formula, symmetry, case, theory, remark, substitution energy E_sub [eV]
Pd2B, Pnnm, "Zn substitutional on Pd, 1 out of 16", optB88-vdW, doubtful: it includes the strain energy of another functional's geometry, 1.00
HfGe, Fm-3m, "Si substituting for Ge, 1 in 16", r2SCAN+SOC, doubtful: it includes the strain energy of another functional's geometry, 0.17
NiAs-type titanium monosulfide, -, "Sn substitutional on Ti, 1 out of 18", PET-OMAD-S (machine-learned potential), -, 4.55
CsTaP2O8, C2/m, "N substitutional on O (site 2 of 3), 1 out of 24", PBEsol, -, 5.55
Zr3Pt4, R-3, "Al substitutional on Pt (site 1 of 3), 1 out of 16", TM, doubtful: it includes the strain energy of another functional's geometry, 1.28
diiron silicide (Fe2Si), P-62m, "Cu substitutional on Fe (13-fold site), 1 out of 18", r2SCAN+rVV10, doubtful: it includes the strain energy of another functional's geometry, 0.70
Pt3Sn2, Cmcm, "Cd substitutional on Sn (7-fold site), 1 out of 12", PBEsol, -, 1.21
HfSnS4, Imma, "In substitutional on Hf, 1 out of 4", r2SCAN, -, 4.42
La2Se3, P21/m, "Te substituting for Se (4-fold site), 1 in 24", vdW-DF-cx, doubtful: it includes the strain energy of another functional's geometry, 0.91
Cs4HCl2Br, P2/m, "Rb substitutional on Cs (next to 2 Br, 3 Cl and 1 H), 1 out of 16", PBEsol, -, 0.07
HfSeTe, P3m1, "Bi substituting for Se (site 1 of 4), 1 in 16", HSE06+D3(BJ), -, 2.95
YScCu2O2Se2, P4mm, "Pb substituting for Y, 1 in 4", r2SCAN, -, 5.90
MoAl4, P1, "Cd substituting for Al (site 2 of 7), 1 in 24", r2SCAN+SOC, doubtful: it includes the strain energy of another functional's geometry, 1.59
Zr2AuZn, I4/mmm, "In substitutional on Zn, 1 out of 8", r2SCAN+rVV10, -, -0.32
GaAl2Sb3, P2, "Pb substitutional on Ga, 1 out of 4", PBEsol, -, 1.06
cubic perovskite BaMoO3, Pm-3m, "K substituting for Ba, 1 in 8", HSE06, doubtful: it includes the strain energy of another functional's geometry, 1.69